Simulation summary

Compound & Symmetry & Case & lab value & Theory & Result \\
\hline
Sc4InN5 & C2/m & Se substituting for N (next to 2 In and 4 Sc), 1 in 15 & - & DFT-PBE & lattice parameter along the a axis 10.80 Å; unit cell dimension b 3.267 Å; c 8.033 Å; doped-site bond distance d$_{avg}$, averaged over the 6 nearest neighbours 2.546 Å; per-atom volume change ΔV/V$_{0}$ 4.940 % \\
In2Ga3P5 & R3m & Hg substituting for In (site 2 of 2), 12.5% Hg & - & DFT-PBEsol & lattice parameter along the a axis 3.950 Å; c 49.03 Å; doped-site bond distance d$_{avg}$, averaged over the 4 nearest neighbours 2.494 Å; per-atom volume change ΔV/V$_{0}$ -0.440 % \\
rock-salt NSc & - & C$_\text{N}$ defect, site fraction 1/16 & - & DFT-PBEsol & lattice parameter along the a axis 4.484 Å; doped-site bond distance d$_{avg}$, averaged over the 6 nearest neighbours 2.259 Å; per-atom volume change ΔV/V$_{0}$ 0.804 % \\
Cd2SeTe & P3m1 & - & - & DFT-PBEsol & lattice parameter along the a axis 4.443 Å; c 7.273 Å; D$_{calc}$ 5.762 g/cm³; mean distance to the closest neighbouring atom 2.679 Å; Se–neighbour distance averaged over the 4 closest atoms 2.668 Å \\
Ni & Fm$\bar{3}$m, cubic & - & a = 3.52 Å (fcc, 298 K), density = 8.9 g/cm³ (cubic, 293 K) & DFT-PBEsol & lattice parameter along the a axis 3.463 Å; D$_{calc}$ 9.386 g/cm³; mean distance to the closest neighbouring atom 2.449 Å; Ni–neighbour distance averaged over the 12 closest atoms 2.449 Å \\
Ni$_{3}$Pt$_{2}$Ru & C2/m, monoclinic & Cu$_\text{Ni}$ defect (site 1 of 2), with 16.7% copper & - & DFT-PBEsol & lattice parameter along the a axis 4.608 Å; unit cell dimension b 7.966 Å; c 4.427 Å; doped-site bond distance d$_{avg}$, averaged over the 12 nearest neighbours 2.631 Å; per-atom volume change ΔV/V$_{0}$ 0.418 % \\
tetragonal Si$_{3}$Ta$_{5}$ & - & - & a = 9.88, c = 5.06 Å (β, W5Si3 type) & DFT (LDA) & lattice parameter along the a axis 6.464 Å; c 11.73 Å \\
CoNiSi4 & P4/nmm & As substituting for Si (next to 4 Co), 1 in 32 & - & DFT (LDA) & lattice parameter along the a axis 3.765 Å; c 10.63 Å; doped-site bond distance d$_{avg}$, averaged over the 4 nearest neighbours 2.322 Å; per-atom volume change ΔV/V$_{0}$ 0.724 % \\
ordered Hf$_{0.75}$Zr$_{0.25}$C & Pmmm, orthorhombic & Na$_\text{Zr}$ defect, site fraction 1/4 & - & DFT-r2SCAN & lattice parameter along the a axis 3.297 Å; unit cell dimension b 4.663 Å; c 6.603 Å; doped-site bond distance d$_{avg}$, averaged over the 6 nearest neighbours 2.439 Å; per-atom volume change ΔV/V$_{0}$ 0.434 % \\
BaPPt & P2$_{1}$3, cubic & - & a = 6.533 Å (SrSi2-type derivative) & DFT-PBE & lattice parameter along the a axis 6.596 Å \\
Pb$_{2}$S$_{3}$Sn & P2$_{1}$/m, monoclinic & - & - & DFT-PBE & lattice parameter along the a axis 7.306 Å; unit cell dimension b 4.209 Å; c 10.32 Å \\
ordered Na$_{1.5}$Li$_{1.5}$Bi & P$\bar{6}$m2, hexagonal & Zn$_\text{Li}$ defect (9-fold site), with 11.1% zinc & - & DFT-PBE & lattice parameter along the a axis 5.227 Å; c 9.255 Å; doped-site bond distance d$_{avg}$, averaged over the 9 nearest neighbours 2.961 Å; per-atom volume change ΔV/V$_{0}$ 1.925 % \\
AuCuSn$_{2}$ & P3m1, trigonal & - & - & DFT-r2SCAN & lattice parameter along the a axis 4.257 Å; c 15.87 Å \\
ordered In$_{0.25}$Ga$_{0.75}$Se & P3m1, trigonal & - & - & PBE+D3(BJ) & lattice parameter along the a axis 3.839 Å; c 16.05 Å \\
O$_{6}$SnSr$_{2}$Ti & I4/m, tetragonal & - & - & DFT-PBE & lattice parameter along the a axis 5.647 Å; c 8.107 Å \\
AlO$_{4}$Ta & C2/c, monoclinic & - & AlO4Ta (alumotantite, Pbcn): density = 7.47 g/cm³ & DFT-PBEsol & lattice parameter along the a axis 6.330 Å; unit cell dimension b 10.01 Å; c 4.721 Å; D$_{calc}$ 7.971 g/cm³; mean distance to the closest neighbouring atom 1.858 Å; angle between the a and c axes of the conventional cell 130.8 degrees \\
AlCdInO$_{4}$ & Imma, orthorhombic & Ga$_\text{Cd}$ defect, site fraction 1/4 & - & DFT-PBE & lattice parameter along the a axis 6.078 Å; unit cell dimension b 6.411 Å; c 8.926 Å; doped-site bond distance d$_{avg}$, averaged over the 4 nearest neighbours 1.977 Å; per-atom volume change ΔV/V$_{0}$ -1.182 % \\
ordered Cd$_{0.5}$Zn$_{0.5}$S & P$\bar{4}$m2, tetragonal & - & - & DFT-PBE & lattice parameter along the a axis 3.999 Å; c 5.749 Å; D$_{calc}$ 4.369 g/cm³; mean distance to the closest neighbouring atom 2.423 Å; S–neighbour distance averaged over the 4 closest atoms 2.465 Å \\
AlInN$_{3}$Sc & Imm2, orthorhombic & - & - & DFT-PBE & lattice parameter along the a axis 3.127 Å; unit cell dimension b 4.529 Å; c 9.403 Å; D$_{calc}$ 5.706 g/cm³; mean distance to the closest neighbouring atom 2.141 Å; In–neighbour distance averaged over the 6 closest atoms 2.296 Å \\
delta-AuSn & P63/mmc & Cu substituting for Au, 12.5% Cu & - & DFT (LDA) & lattice parameter along the a axis 4.276 Å; c 5.430 Å; doped-site bond distance d$_{avg}$, averaged over the 8 nearest neighbours 2.720 Å; per-atom volume change ΔV/V$_{0}$ -2.381 % \\
CdLi$_{2}$Pd & Fm$\bar{3}$m, cubic & In$_\text{Cd}$ defect, with 12.5% indium & - & DFT-r2SCAN & lattice parameter along the a axis 6.210 Å; doped-site bond distance d$_{avg}$, averaged over the 8 nearest neighbours 2.721 Å; per-atom volume change ΔV/V$_{0}$ 0.379 % \\
Al$_{2}$HgS$_{4}$ & I4$_{1}$/amd, tetragonal & In$_\text{Hg}$ defect, site fraction 1/4 & - & DFT-PBE & lattice parameter along the a axis 7.397 Å; c 10.38 Å; doped-site bond distance d$_{avg}$, averaged over the 4 nearest neighbours 2.561 Å; per-atom volume change ΔV/V$_{0}$ 1.067 % \\
ordered K$_{0.75}$Li$_{0.25}$Ge & Pnma, orthorhombic & - & - & DFT-PBEsol & lattice parameter along the a axis 7.635 Å; unit cell dimension b 9.748 Å; c 12.33 Å \\
HfTiS2Se2 & Pm & - & - & r²SCAN+D3(BJ) & lattice parameter along the a axis 5.948 Å; unit cell dimension b 3.584 Å; c 6.204 Å \\
CdSnO3 & R32 & N substituting for O (4-fold site), 8.33% N & - & DFT-PBEsol & lattice parameter along the a axis 5.578 Å; c 14.51 Å; doped-site bond distance d$_{avg}$, averaged over the 4 nearest neighbours 2.170 Å; per-atom volume change ΔV/V$_{0}$ 0.548 % \\
CoPd2Ni & Pmm2 & Fe substituting for Co, 25% Fe & - & DFT-PBEsol & lattice parameter along the a axis 2.641 Å; unit cell dimension b 3.606 Å; c 5.352 Å; doped-site bond distance d$_{avg}$, averaged over the 12 nearest neighbours 2.603 Å; per-atom volume change ΔV/V$_{0}$ 0.464 % \\
Pt & Fm-3m & Pd substituting for Pt, 1 in 27 & - & DFT-PBE & lattice parameter along the a axis 3.963 Å; doped-site bond distance d$_{avg}$, averaged over the 12 nearest neighbours 2.798 Å; per-atom volume change ΔV/V$_{0}$ -0.098 % \\
KNbO$_{2}$S & P4mm, tetragonal & Cs$_\text{K}$ defect, site fraction 1/6 & - & DFT-PBE & lattice parameter along the a axis 3.850 Å; c 6.572 Å; doped-site bond distance d$_{avg}$, averaged over the 8 nearest neighbours 3.151 Å; per-atom volume change ΔV/V$_{0}$ 2.889 % \\
P$_{4}$PdZn & Pc, monoclinic & - & - & DFT-PBEsol & lattice parameter along the a axis 5.936 Å; unit cell dimension b 4.840 Å; c 7.563 Å \\
Al$_{2}$NbO$_{8}$Ta & Pnc2, orthorhombic & - & - & DFT-r2SCAN & lattice parameter along the a axis 4.761 Å; unit cell dimension b 4.472 Å; c 11.30 Å \\
γ-CMo & - & - & a = 2.898, c = 2.809 Å (γ, x-ray diffraction) & DFT-r2SCAN & lattice parameter along the a axis 2.910 Å; c 2.818 Å \\
2H beta-GaSe & - & Zn$_\text{Ga}$ defect, site fraction 1/16 & - & PBE+D3(BJ) & lattice parameter along the a axis 3.796 Å; c 15.69 Å; doped-site bond distance d$_{avg}$, averaged over the 4 nearest neighbours 2.442 Å; per-atom volume change ΔV/V$_{0}$ -0.906 % \\